Computed values

Measurements on CaO (Fm-3m) find a band gap of 6.9 eV (direct, from optical data). According to r2SCAN, CaO has a theoretical bandgap energy of 4.2 eV.
According to PBE, Ta3Mo (P4/mmm) has a cell volume per atom of 18 A^3/atom.